Q: What does HSE06 give for VGaF6 (R-3) (+1.5% biaxial strain in the (0001) plane)?
A: The lowest zone-center optical phonon frequency (negative if imaginary) is 84.90 1/cm.